Simulation summary

- cubic SiC (F-43m), interstitial B at the Si core of the Lomer edge dislocation, Burgers vector 1/2⟨110⟩, line along ⟨110⟩, glide plane (001), core structure: 5/7 ring, one defect per 12.3 Å of line: r2SCAN (remark: the crystal between the cell's cores is strongly sheared) distance from B to its nearest atom (in the bulk, charge +3) 1.74 Å, Löwdin charge of B (in the bulk, charge +3) 0.20 e
- cubic Ni (Fm-3m), interstitial B at the 1/2⟨110⟩ edge dislocation, Burgers vector b = 1/2⟨110⟩, ξ = ⟨112⟩, glide on (111), linear defect density of 1 per 8.7 Å: RPBE distance from B to its nearest atom (in the bulk) 1.91 Å, Löwdin charge of B (in the bulk) -1.12 e, Hirshfeld moment of B (in the bulk) 0.03 μB